Simulation summary

Crystal & Symmetry & Case & Method & Remark & Result \\
\hline
gaseous SiOCl2 & - & name: dichlorooxosilicon & ωB97X-D3(BJ) & - & q_Hirshfeld(Si) 0.53 e; q_Hirshfeld(O) -0.45 e; Hirshfeld charge on each Cl atom -0.04 e \\
gas-phase dissociation Si(iPr)Cl2 → Si(iPr)Cl + Cl & - & - & CCSD(T)//ωB97X-D3(BJ) & not checked against measurements & bond dissociation energy D_0 3.36 eV \\
Al on Si's site in a stack of amorphous SiO2 between Ru(0001) electrodes with 1.1 more O per nm² & - & 8.4 Å from the electrode's outer plane at interface 1, in the amorphous SiO2, at a site bonded to 4 O, 10.5×10¹³ per cm² & r2SCAN meta-GGA & one site in one model; a lone defect's would differ; not checked against measurements & formation energy at the electrode's Fermi level (against fcc Al and Si) 0.70 eV \\
hydroxylated monoclinic HfO2(-111), with 2.3 terminal OH and 2.3 bridging OH per nm² & - & surface O atom (bonded to 3 Hf, and to Hf of the adsorbate; 1.4 Å below the adsorbate-free surface's top heavy atom) beside the adsorbed product of the step O-H* + O-Hf(NMe2)3* → (O)2Hf(NMe2)2* + HNMe2 (earlier: Hf(NMe2)4 binds at O-H and loses NMe2 as HNMe2), coverage 0.76 per nm² & r2SCAN+rVV10 & the product may have lower forms & shortest O–Hf bond length 2.08 Å; max. O-Hf bond distance 2.28 Å; O–Hf(ads) bond length 2.57 Å \\
amorphous Al2O3 surface with an OH density of 7.2 nm⁻² & - & trimethylamine adsorbed, A = 1.11 nm² per cell & ωB97M-V//r2SCAN+rVV10 & not checked against measurements; one patch of a glass that a learned potential made; the slab has a lower form & molecular ΔE_ads (negative for binding) -1.50 eV \\
NiAl & No. 221 & cleavage along the (310) plane & r2SCAN meta-GGA & this method missed its lab check; r2SCAN probably overstates the clean faces' magnetism; leaves out plastic flow and lattice trapping & minimum Griffith mode-I fracture toughness over crack-front directions 0.99 MPa m^0.5; Griffith fracture toughness K_Ic (max. over crack front orientations) 1.06 MPa m^0.5 \\
Be-Hf co-doped wurtzite AlN with 25% Be and 25% Hf on the cation sites & - & σ = 0, single SQS configuration, Al24Be12Hf12N48 & r2SCAN+rVV10 & - & static relative permittivity ε_r normal to c at constant strain 11.09; ε_zz (static, z ∥ c) at constant strain 18.73 \\
tetragonal (P42/nmc) HfO2 with Gd on 12.5% of the cation sites and compensating vacancies on 3.12% of the O sites & - & stress-free, one quasi-random Hf28Gd4O62 cell & HSE06 on r2SCAN+rVV10 geometries & not checked against measurements; the tetragonal cell is distorted, and is tetragonal only on average; 4f levels left out & highest occupied energy level vs. that of the polar Pca2_1 polymorph, aligned on the anions 0.05 eV; CBM relative to the polar Pca21 phase's CBM, anion-aligned 0.63 eV \\
amorphous In-Ga-Zn oxide (In:Ga:Zn = 1:4:1) & - & Ga atom (neighbours O at 1.88, 1.95, 1.96 and 2.21 Å; H at 1.53 Å; nearest metal Ga at 3.05 Å; 1.53 Å from the defect) at an O vacancy holding two H (charge 0; as two H on metals; the missing O was bonded to 1 In and 2 Ga; nearest metals Ga at 2.1 Å, Ga at 2.4 Å, In at 2.5 Å, Ga at 2.9 Å and Ga at 3.3 Å) & LAK on r2SCAN geometries & such values missed their lab check; a learned potential made the glass & ⁷¹Ga C_Q -28.5 MHz; EFG asymmetry parameter η 0.60 \\
La_i in a-SiBCN:H (8% H) & - & charge state +1, averaged over cells & r2SCAN meta-GGA & not checked against measurements; the glass is a bond-switching model; the guest binds to a flaw of the glass in some cells; a lower path may be missing & E_m (10 Å, from lowest-energy site) 3.32 eV \\
β-Si3N4(0001) with 6.0 NH2 and 6.0 NH per nm² & - & reaction N-GaEt2* + NH3 → N-GaEt(NH2)* + C2H6 (co-reactant's ligand exchange; following N-H* + GaEt3 → N-GaEt2* + C2H6; the grafted Ga is bonded to one N and one NH2 of the surface), 1.50 nm² cell & rev-vdW-DF2//r2SCAN+rVV10 & not checked against measurements & E_ads of the unreacted molecule (negative = bound) -0.41 eV; energy of reaction between isolated reactants and isolated products -0.66 eV; reaction energy ΔE, separated reactants → separated products, at the most favorable site found -0.78 eV; reaction energy excluding product desorption (separated reactants to adsorbed products) -0.86 eV; energy required to desorb the gaseous product 0.20 eV \\
gas-phase reaction AlCl3(C2H4) → AlCl3 + C2H4 & - & - & a collision-limit estimate on ωB97M-V//PBE0-D3(BJ) & not checked against measurements & upper-limit estimate of log10(k_∞ / s⁻¹) at T = 200 °C 10.7; upper-limit estimate of log10(k_∞ / s⁻¹) at T = 300 °C 11.8; upper-limit estimate of log10(k_∞ / s⁻¹) at T = 400 °C 12.5 \\
SiMe3(OH) adsorbed on Si0.5Ge0.5(100)-(2×1), with one H on each dimer atom & - & non-dissociative adsorption, θ = 0.82 nm⁻² & r2SCAN+rVV10 & one random arrangement of the alloy & shortest non-bonded adsorbate H to surface Ge distance 2.84 Å; largest Δd(Si-C) on adsorption 0.010 Å \\
elementary step CH3N* + * → CH2N* + H* on Mo(321) & - & - & harmonic transition-state theory on optB88-vdW//rev-vdW-DF2 & the same calculation in rev-vdW-DF2 missed its lab check on barriers & log10 of the forward rate coefficient in s⁻¹ at 200 °C 7.8; log10 of the forward rate coefficient in s⁻¹ at 300 °C 8.5; log10 of the forward rate coefficient in s⁻¹ at 400 °C 9.1; log10 of the reverse rate constant in s⁻¹ at 300 °C, per site at unit coverages 4.0 \\
a-InGaZnO4 (cooling rate 270 K/ps) & - & O atom (bonded to 2 In and 1 Zn; 3.44 Å from the defect) at an O vacancy (charge +2; the missing O was bonded to 3 In; nearest metals In at 2.3 Å, In at 2.5 Å, In at 2.7 Å, In at 3.2 Å and Ga at 3.5 Å) & r2SCAN meta-GGA & not checked against measurements; a learned potential made the glass; without the cell's charged background, about 0.2 eV higher per unit of positive charge; with the core hole its sign may differ & O 1s binding energy shift in the initial-state approximation, relative to the O mean in the pristine film -0.55 eV; ΔE_B(O 1s, initial state) with respect to the same site in the defect-free cell 0.24 eV \\
Si-I & - & Cr_Si, charge -1, spin 3/2, about C3v symmetry, nucleus: Cr with 4 Si at 2.43 Å, part of the defect and with the most spin & DD-PBE0 on HSE06 geometries & transition-metal guests' couplings missed their lab check; the orbital term is left out, and may be large & Fermi contact hyperfine coupling of ⁵³Cr 7.90 MHz; anisotropic hyperfine constant b of ⁵³Cr (A∥ = a + 2b) -3.18 MHz \\
HfZrO4 & No. 7 & V_O–F_O center, ordered phase of the alloy, minimum-energy defect configuration at each q & HSE06 hybrid DFT & the supercell may bias an open shell's anisotropy; not checked against measurements & thermodynamic transition level ε(+1/0) relative to the valence band maximum at a hydrostatic volumetric strain of -1.5% 4.980 eV; thermodynamic transition level ε(+1/0) relative to the valence band maximum at a hydrostatic volumetric strain of +1.5% 4.931 eV; (+1/0) charge transition level above the VBM at -2% biaxial strain in the (001) plane 4.946 eV; (+1/0) charge transition level above the VBM at +2% biaxial strain in the (001) plane 4.969 eV; ε(+1/0) − E_VBM under [100] uniaxial stress at -1% strain 4.919 eV; ε(+1/0) − E_VBM under [100] uniaxial stress at +1% strain 4.983 eV \\
formation of cyclo[CCCHCHCHCH]* and H* from cyclo[CCHCHCHCHCH]* on the Ir(111) facet & - & - & RPBE//rev-vdW-DF2 & not checked against measurements & ΔE_r (each adsorbed species calculated separately) -0.25 eV \\
clean Ru(0001) & - & reaction CoCp(CO)2 → Co(C5H5)(CO)* + CO* (CoCp(CO)2 = dicarbonyl(cyclopentadienyl)cobalt) at a full inhibitor layer of acetylacetone (enol) (bound by Hacac → C5H7O2* + ½ H2; 2.5 per nm²), less one molecule per cell,, 1.57 nm² periodic slab, gas held at 10 Pa & transition-state theory on rev-vdW-DF2//r2SCAN+rVV10 & not checked against measurements; from a constrained structure, not a true saddle; with estimated vibrations & log10 γ (γ = reaction probability per collision) at 250 °C 0.0 \\
Mg-Ta co-doped wurtzite GaN with 33.3% Mg and 16.7% Ta on the cation sites & - & σ = 0, single SQS configuration, Ga24Mg16Ta8N48 & DFT (PBEsol) & the same calculation in r2SCAN+rVV10 missed its lab check & high-frequency relative permittivity ε_∞ perpendicular to c 6.07; ε_∞ parallel to c 6.44 \\
CH3C(C)O* dissociation into CH3CO* and C* on Co(0001) & - & - & RPBE//rev-vdW-DF2 & - & activation barrier relative to the adsorbed reactant 0.94 eV \\
interstitial O atom in the vicinity of the a-HfO2/a-InGaZnO4 interface & - & layer: amorphous HfO2, distance from interface 1: 3.9 Å, bonded atoms: 3 Hf + 1 O (charge +2), 3 Hf (charge -2) & HSE06 hybrid DFT & one site in one model; this method missed its lab check & isotropic part of the 17O hyperfine tensor at the atom with the largest spin, charge state -1 -65.6 MHz \\
single H2O inserted into amorphous In-Ga-Zn oxide (2:3:1 cation ratio) as an intact molecule or an OH pair & - & at a site beside a void where it rests at charge 0 as two hydroxyls, with O bonded to Zn at 2.03 Å, In at 2.17 Å, In at 2.49 Å, and O bonded to Zn at 2.00 Å, In at 2.18 Å, In at 2.29 Å, Fermi level at the conduction band minimum, against water vapour & HSE06 hybrid DFT & a learned potential made the glass; not checked against measurements, and a related check on crystals missed; without dispersion; one site in one model & E_f (q = 0) -1.08 eV \\
the gas-phase dissociative ionization e⁻ + (SiCl3)2O → SiCl3OSiCl2⁺ (rearranged) + Cl + 2 e⁻ & - & parent molecule: hexachlorodisiloxane & ωB97M-V//ωB97X-D3(BJ) & not checked against measurements & thermodynamic energy threshold E_thr at 0 K 11.92 eV \\